Within PBEsol, GaBP2 (space group P3m1) (remark: doubtful: the gap is so narrow that the bands may be inverted) is found to have a hole mass (harmonic mean over directions) of 0.314 m_e.